formula & space group & case & method & remark & result & experiment \\
\hline
reaction CCC* → C2* + C* on Si-terminated TiSi(210) (axes b < c < a) & - & - & rev-vdW-DF2 & the surface itself rearranges & C-C distance in the transition state (breaking bond) 1.92 Å; magnitude of the transition state's imaginary frequency (rigid slab) 343 cm-1; net Bader charge on the adsorbate in the transition state -3.81 e; zero-point correction to the forward barrier -0.05 eV & - \\
reaction As(CF3)(g) + e⁻ → As⁻(g) + CF3(g) & - & - & B2GP-PLYP-D3(BJ)//ωB97X-D3(BJ) & not checked against measurements & thermochemical threshold energy at 0 K 1.55 eV & - \\
ZnInGaO4 & #160 & W replacing Ga, modeled as ordered, 1 x 10^20 defects per cm^3 of charge +3, ignoring phonon scattering by free carriers, mean over all directions & HSE06 (partly with r²SCAN force constants) + T-matrix and Boltzmann transport & the same calculation in r2SCAN missed its lab check on dopants that give free carriers; the real, disordered material conducts heat much less well & lattice thermal conductivity at 300 K (with only the defect's mass change) 21.8 W/(m K) & - \\
dissociative electron attachment to gas-phase TiCl3(NCO) forming NCO⁻ and TiCl3 & - & - & r²SCAN-D4//ωB97X-D3(BJ) & not checked against measurements & thermochemical threshold energy at 0 K 0.87 eV & - \\
α-quartz SiO2 & #154 & As–C defect pair (As_Si–C_O), charge 0, spin 1/2, about C1 symmetry, nucleus: O with 1 Si at 1.61 Å and 1 As at 1.79 Å, 2.67 Å from the atom with the most spin & r²SCAN on HSE06 geometries & in a test radical the isotropic part was over 25% off the all-electron value & isotropic ¹⁷O hyperfine coupling a -14.5 MHz; axial ¹⁷O hyperfine coupling b (A∥ = a + 2b) -3.57 MHz & - \\
dissociative electron capture by gaseous CH3Cl to give CH3 + Cl⁻ & - & - & r²SCAN-D4//ωB97X-D3(BJ) & not checked against measurements & thermochemical threshold energy at 0 K -0.18 eV & - \\
gas-phase reaction Al(CH2CHCH2)(CH3)2 → Al(CH2CHCH)(CH3) + CH4 & - & - & ωB97M-V//PBE0-D3(BJ) & this method missed its lab check on main-group barriers & activation enthalpy at 298 K (one step) 208.1 kJ/mol & - \\
the gas-phase dissociative electron attachment e⁻ + InMe2(OSiMe3) → InMe(OSiMe3)⁻ + CH3 & - & - & PBE0-D3(BJ)//ωB97X-D3(BJ) & not checked against measurements & thermochemical threshold energy at 0 K 0.71 eV & - \\
a 6-atom Pd cluster on bare GaN(10-10) & - & lowest form found, unreacted with the surface & r²SCAN+rVV10 & this method missed its lab check; a larger cell may hold a lower, longer shape; this method wrongly makes the bulk metal magnetic & energy per atom relative to the bulk metal 0.90 eV & - \\
reaction SiHBr2* → SiHBr* + Br* on Si-terminated ZrSi2(021) (axes c < a < b) & - & - & r²SCAN+rVV10//rev-vdW-DF2 & not checked against measurements & reaction energy (each species adsorbed separately) -0.84 eV & - \\
H-transfer step from adsorbed CH2CHCH to the Ni(111) surface, CH2CHCH* → CHCHCH* + H* & - & - & harmonic transition-state theory on r²SCAN+rVV10//rev-vdW-DF2 & the same calculation in rev-vdW-DF2 missed its lab check on barriers & log10 of the forward rate constant in s⁻¹ (200 °C) 8.9; log10 of the forward rate constant in s⁻¹ (300 °C) 9.7; log10 of the forward rate constant in s⁻¹ (400 °C) 10.3; log10 of the backward rate constant in s⁻¹ (300 °C, per site at unit coverages) 8.4 & - \\
S at the Σ3 (112)[1-10] symmetric tilt grain boundary in fcc Cu & - & one solute atom per 0.63 nm² & DFT-PBEsol & only its sign in r2SCAN was checked against measurements & Rice-Wang change in the work of separation per solute atom (negative if embrittling) (solute at its most stable site on either fracture surface) -1.98 eV & - \\
protolytic elimination of HI from TiI4 + HCOOH to form Ti(HCOO)I3 in the gas phase & - & - & ωB97M-V//ωB97X-D3(BJ) & this method missed its lab check on activation energies & activation enthalpy at 298 K (from separated reactants, singlet path) 24.7 kJ/mol & - \\
the gas-phase dissociative ionization e⁻ + MoS2 → MoS⁺ + S + 2 e⁻ & - & - & PBE0-D3(BJ)//ωB97X-D3(BJ) & not checked against measurements & thermochemical threshold energy at 0 K 11.96 eV & - \\
O-transfer step from adsorbed OOH to the Ir(111) surface, OOH* → OH* + O* & - & - & RPBE//rev-vdW-DF2 & no saddle was found on the path & energy of the proposed path's top above the adsorbed reactant 0.00 eV & - \\
Al & Fm-3m & - & DFT-PBEsol & - & lattice constant a 4.015 Å & a = 4.032 Å \\
Ag & - & diffusion of the Ru_Ag-V_Ag complex, path: the lowest for long-range travel & RPBE & - & migration barrier 1.11 eV & - \\
amorphous mixed oxide of indium, gallium and zinc in the atomic proportions 1:3:2 & - & O atom (bonded to 2 Ga and 1 Zn; 3.42 Å from the defect) at an O vacancy (charge +2; the missing O was bonded to 1 In, 1 Ga and 1 Zn; nearest metals In at 2.2 Å, Ga at 2.5 Å, Zn at 2.7 Å, Zn at 3.0 Å and Ga at 3.8 Å) & HSE06 on r²SCAN geometries & such values missed their lab check; a learned potential made the glass; includes a lasting rearrangement of the glass & quadrupole coupling C_Q of ¹⁷O 3.64 MHz & - \\
bare Ru(0001) surface & - & MoCl5 adsorbed on a full inhibitor layer of aniline (bound by aniline → C6H6N* + ½ H2; 1.9 per nm²), less one molecule per cell,, 1.57 nm² of surface per supercell & rev-vdW-DF2//r²SCAN+rVV10 & not checked against measurements & molecular adsorption energy (negative if bound) -5.45 eV & - \\
isolated neutral Ca–Tc atom pair & - & vs. Ecm, classical scattering on the repulsive part of V(r), lowest state found & scalar-relativistic PBE0 & not checked against measurements & momentum-transfer cross section (at 100 eV) 3.84 Å²; momentum-transfer cross section (at 300 eV) 2.41 Å²; momentum-transfer cross section (at 1000 eV) 1.31 Å²; momentum-transfer cross section (at 3000 eV) 0.646 Å² & - \\
thermal ALD of Mo on Mo(110) using MoO2(acac)2 followed by H2O & - & doses: 10 Pa for 2 s then 100 Pa for 10 s, with 5 s purges, acac: acetylacetonate & a mean-field microkinetic model on RPBE//rev-vdW-DF2 (worse than guessing on published processes) & this model missed its lab check; the model has no sink for the precursor's carbon, so any that stays limits growth; saturation is unsure, as dense layers rebuild the surface; no growth of Mo; that may be false, as this functional puts deposition too far uphill & net Mo growth per cycle (400 °C) 0.00 atoms/nm² & - \\
AlSb & F-43m & perfect screw dislocation, Burgers vector 1/2⟨110⟩, line along ⟨110⟩, lowest core structure found, dipole array with cores 21 Å apart & DFT (r2SCAN) & not checked against measurements & smallest bond angle (at the core) 85 degrees; largest bond angle (at the core) 129 degrees; lowest change in an atom's Voronoi volume from the bulk (at the core) -5.8 %; highest change in an atom's Voronoi volume from the bulk (at the core) 8.9 % & - \\
Mg2Au & Pnma & r2SCAN structure, axes b < a < c & PBEsol + Boltzmann transport with a constant mean free path & the same calculation in r2SCAN missed its lab check; a component's sign depends on the scattering that is assumed & ordinary weak-field Hall coefficient at 295 K (negative if electron-like) (field along a) 0.324 ×10⁻¹⁰ m³/C; ordinary weak-field Hall coefficient at 295 K (negative if electron-like) (field along b) -0.375 ×10⁻¹⁰ m³/C; ordinary weak-field Hall coefficient at 295 K (negative if electron-like) (field along c) 1.33 ×10⁻¹⁰ m³/C; ordinary weak-field Hall coefficient at 295 K (negative if electron-like) (averaged over directions) 0.426 ×10⁻¹⁰ m³/C & - \\
amorphous mixed oxide of indium, gallium and zinc in the atomic proportions 2:1:2 & - & In atom (bonded to 5 O; to 6 O without the defect; 3.65 Å from the defect) at interstitial H (charge +1; as a hydroxyl; nearest metals Ga at 2.3 Å, Ga at 2.5 Å, Zn at 2.7 Å, Ga at 3.3 Å and In at 3.3 Å) & LAK on r²SCAN geometries & such values missed their lab check, which had only other elements; a learned potential made the glass; includes a lasting rearrangement of the glass & quadrupole coupling C_Q of ¹¹⁵In -177 MHz & - \\